the MoSi2(10-11) surface reaction Mo(OH)* → MoO* + H* (hexagonal crystal structure, Si-terminated slab) was studied in r²SCAN+rVV10//rev-vdW-DF2 (remark: this method puts whole depositions too far uphill), where its reaction energy at infinite separation of the adsorbed species equals -0.30 eV. Within HSE06-D3(BJ)//r²SCAN+rVV10, the reaction [CH3O3S]* + HfCp(NMe2)3 → NMe2* + [CH3O3S]Hf(C5H5)(NMe2)2* (HfCp(NMe2)3 = (cyclopentadienyl)tris(dimethylamido)hafnium) at a full inhibitor layer of methanesulfonic acid (bound by MeSO3H + OH* → CH3SO3* + H2O; 4.2 per nm²) on amorphous HfO2 with 6.7 OH per nm² (1.19 nm² cell) (remark: not checked against measurements; in the adsorbed product the ligand only bridges to the surface; one patch of a glass that a learned potential made; other bonds change too) is found to have an energy change of reaction from isolated reactants to adsorbed products of -0.39 eV. one F atom in Ru(10-10) (substitutional site, top surface layer) (fluorine relaxes away from the ideal site) was studied in rev-vdW-DF2 (remark: this method missed its lab check on pure metals), where its energy to replace one ruthenium atom with fluorine, referred to gaseous HF less half a molecule of H2 and to solid ruthenium equals 0.35 eV and its segregation energy E_seg with respect to the same type of site at a depth of 4.6 Å (negative if this site is favoured) equals -4.06 eV. Within HSE, Sn substituting for Zn, with H added, near the a-Al2O3/a-InGaZn4O7 interface (0.3 Å into the a-InGaZn4O7 from interface 1) (remark: one site in one model; the glass itself may hold the carrier; its depth differs with its charge; this method missed its lab check) is found to have a +3/+1 trap level above the valence band edge of amorphous InGaZn4O7 of 1.96 eV. Substitutional Rh on the Si site in 4H-SiC (charge-state-specific ground-state geometry) was studied in r²SCAN (remark: not checked against measurements), where its lowest principal value of the elastic dipole tensor for q = -1, E_F = E_VBM (positive = expansive) equals 2.8 eV, its intermediate principal value of the force dipole tensor (elastic dipole, positive for dilation of the crystal) in the -1 charge state, E_F at the valence band top equals 9.6 eV and its most positive principal value of the elastic dipole tensor for charge state -1, Fermi level pinned at the VBM (positive for an expansive defect) equals 14.5 eV. a single H2O inserted into amorphous In-Ga-Zn oxide (2:3:1 cation ratio) as an intact molecule or an OH pair (at a site beside a void where it rests at charge 0 as two hydroxyls, with O bonded to Ga at 1.92 Å, In at 2.26 Å, and O bonded to Ga at 1.85 Å, In at 2.28 Å) was studied in HSE (remark: a learned potential made the glass; not checked against measurements, and a related check on crystals missed; one site in one model), where its energy of the dissociated state (two OH groups) relative to the molecular state equals -1.01 eV. RuAl [Pm-3m] was studied in PBEsol + defect scattering theory (remark: not checked against measurements), where its Δρ_0 per at.% excess Ru, Ru_Al antisite-compensated, dilute limit equals 6.25 μΩ·cm and its Δρ_0 per at.% excess Al, Al_Ru antisite-compensated, dilute limit equals 7.18 μΩ·cm. Within PBEsol on HSE06 geometries, Mn on Ga's site in InGaZnO4 [P2/m] (Ga and Zn ordered in rows, charge +1, spin 3/2, about Cs symmetry, nucleus: Ga with 5 O at 1.86 to 2.17 Å, 3.36 Å from the atom with the most spin, mean of 2 alike) (remark: the isotropic part lacks core polarization) is found to have a ⁶⁹Ga isotropic hyperfine coupling of 33.5 MHz and a b(⁶⁹Ga) (axial hf term, A∥ = a + 2b) of 1.50 MHz. A Sn atom (bonded to 4 O, and to O of the surface) of intact adsorbed Sn(OMe)4 on hydroxylated (0001) surface of α-Al2O3 with a bridging OH density of 15.3 nm⁻² (coverage = 0.73/nm2) was studied in PBEsol ΔSCF on r²SCAN+rVV10 geometries (remark: its lab check passed, but had no case like this; its calibration, in a metal, may not carry over), where its Sn 3d5/2 core-level binding energy (CLBE, from the surface's pre-adsorption vacuum level, aligned to one measured peak) equals 491.19 eV. Within scalar-relativistic r²SCAN, an isolated neutral Xe–Ba atom pair (lowest electronic state found, unrestricted calculation) is found to have a ⟨S²⟩(R = 0.35 Å) of 2.01, a ⟨S²⟩(R = 0.4 Å) of 0.00, a ⟨S²⟩(R = 0.45 Å) of 0.00, a ⟨S²⟩(R = 0.5 Å) of 2.01, a ⟨S²⟩(R = 0.6 Å) of 2.00 and a ⟨S²⟩(R = 0.7 Å) of 2.01. an extra In atom in fluorosilicate glass (SiOF) with 7% F (charge +1, Fermi level at mid-gap, mean over cells' lowest sites) was studied in DD-PBE0 on r²SCAN geometries (remark: not checked against measurements; the glass is a bond-switching model), where its solution energy relative to an isolated In atom equals -2.48 eV. the reaction Mo(acac)3(g) + 3/4 (CH3)2NNH2(g) → Mo(s) + 3/4 CH3NCH2(g) + 45/8 C2H4(g) + 3 CO2(g) + 3/4 HCN(g) (acac: acetylacetonate) was studied in r²SCAN+rVV10//rev-vdW-DF2 (remark: this method missed its lab check, putting depositions too far uphill), where its ZPE-uncorrected reaction energy (electronic energies only) equals 7.04 eV, its Δ_rG at 200 °C, p_i = 1 bar for every gas equals 0.16 eV, its Δ_rG at 300 °C, p_i = 1 bar for every gas equals -1.13 eV and its Δ_rG at 400 °C, p_i = 1 bar for every gas equals -2.41 eV. Within r²SCAN ΔSCF, an In atom (neighbours O at 2.06, 2.09, 2.20, 2.21, 2.28 and 2.29 Å; nearest metal Ga at 2.90 Å) in amorphous In-Ga-Zn oxide (In:Ga:Zn = 1:1:2) (defect-free, quenched sample 4) (remark: not checked against measurements; a learned potential made the glass) is found to have an E_B(In 3d) − ⟨E_B(In 3d, defect-free film)⟩ of -0.17 eV. a substrate-free ZrO2 film 2 cation layers thick, cut parallel to the (001) plane of the antipolar Pbca crystal (indices based on a 10.1 × 5.3 × 5.1 Å unit cell, bare surfaces) was studied in one-shot HSE06 on r²SCAN+rVV10 orbitals and geometries (remark: not checked against measurements), where its parent-crystal ΔE vs. bulk monoclinic (P21/c) equals 54.5 meV per cation. Within r²SCAN with half a core hole, an O atom (neighbours Ga at 1.92 Å (which has 4 O), Ga at 1.96 Å (5 O), Zn at 1.99 Å (4 O), In at 2.27 Å (6 O)) in amorphous multicomponent oxide with In, Ga and Zn cations in a mole ratio of 4:1:1 (no defects, quench #4, broadening = 1 eV, energy calibrated to expt. ZnO peak) (remark: such values missed their lab check; a learned potential made the glass) is found to have an oxygen K-edge XAS onset (0.25 Mb cross-section threshold) of 532.81 eV, an E_centroid (O K-edge XAS, 528–548 eV) of 539.00 eV and an energy of the absorption maximum in the single-peaked O K-edge spectrum of 537.7 eV. the clean Ir(111) surface with adsorbed CH3CO2H (adsorbed as the whole molecule, 0.98 per square nanometre) was studied in rev-vdW-DF2, where its shortest adsorbate–surface O–Ir distance equals 2.16 Å. Within r²SCAN-D4//ωB97X-D3(BJ), gaseous Ti(OiPr)2 (name: diisopropoxotitanium) (remark: the singlet is spin-contaminated, so the true gap is probably about twice this) is found to have an electronic energy of the singlet state with respect to the triplet state of 0.41 eV. the reaction cyclo[C(CH2CH3)CH2CH2CHCH]* → EtCpH* + H* on Ni/Si-terminated NiSi(111) (EtCpH: 1-ethylcyclopentadiene) was studied in r²SCAN+rVV10//rev-vdW-DF2 (remark: not checked against measurements), where its reaction energy at infinite separation of the adsorbed species equals 0.20 eV. Within HSE06 on r²SCAN geometries, Ge (Fd-3m) doped with 1.56 at.% substitutional Tl (6.8×10²⁰ cm⁻³) (neutral dopants on a regular lattice, r2SCAN cell of the dopant-free crystal, SOC off, L valley used for the CBM) (remark: not checked against measurements) is found to have a valence-band shift ΔE_v relative to the undoped crystal, aligned at the host cores of 0.179 eV, a spectral weight retained by the valence band edge of 91 %, a percentage contribution of thallium to the valence band maximum (VBM) of 4.3 %, a CBM shift upon doping, with host-core alignment of 0.050 eV, a spectral weight retained by the conduction band edge of 96 % and a percentage contribution of thallium to the conduction band minimum (CBM) of 0.7 %. A free-standing [100] nanowire (d = 1.32 nm) of Nb [Im-3m] (25 atoms per unit cell, T = 300 K, transport along the wire axis) was studied in RPBE on rescaled r²SCAN geometries (remark: not checked against measurements; functionals differ widely on its moments; the k-mesh may miscount a channel), where its Sharvin conductance at a Fermi-level offset of -0.2 eV equals 22.9 G₀, its Sharvin conductance at a Fermi-level offset of -0.1 eV equals 26.9 G₀, its Sharvin conductance at a Fermi-level offset of +0.1 eV equals 25.3 G₀ and its Sharvin conductance at a Fermi-level offset of +0.2 eV equals 21.1 G₀. N at the coincidence interface of Rh(111) with N-terminated wurtzite AlN(000-1) (one solute atom per 0.75 nm², with AlN strained -0.1% and -0.1% to fit a 4:3 surface-cell match at 30° rotation) was studied in RPBE (remark: not checked against measurements; an idealized interface, with no sites tried inside the AlN), where its impurity segregation energy at the preferred site with respect to an interstitial position in bulk Rh (negative = exothermic) equals -0.60 eV. H_i defect in amorphous Ga-Zn oxide, cation ratio Ga:Zn = 1:2 (simulation cell of 156 atoms, sample ID 2) was studied in r²SCAN + transition-state theory (remark: a learned potential made the glass; not checked against measurements), where its H/D isotope effect on diffusivity (D_H/D_D) at 100 °C equals 2.1, its H/D isotope effect on diffusivity (D_H/D_D) at 200 °C equals 1.8, its H/D isotope effect on diffusivity (D_H/D_D) at 300 °C equals 1.6 and its H/D isotope effect on diffusivity (D_H/D_D) at 400 °C equals 1.5. defective WZ AlN ([V_cation] = 4.17% of cation sites, [V_N] = 4.17% of N sites, mutually compensating) (no applied stress or strain, modeled with an Al46N46 cell) was studied in LDA (remark: the same calculation in HSE06 missed its lab check), where its computed bandgap energy (counting any defect levels) equals 1.64 eV. Within ωB97X-D3(BJ), the AlH(CH3)Cl···BCl2CH3 product complex formed by gas-phase ligand exchange between AlH(CH3)2 and BCl3 (in the singlet electronic state) is found to have a S − S(separated reactants) at 298 K and 1 bar of -165.0 J/(mol K), a length of the additional Al-B bond between the two reactants of 2.47 Å, a MBO(Al–B) for the additional bond between reactants 1 and 2 of 0.17, a length of the additional Al-Cl bond between the two reactants of 2.20 Å, a MBO(Al–Cl) for the additional bond between reactants 1 and 2 of 0.79 and a length of the additional H-B bond between the two reactants of 1.27 Å.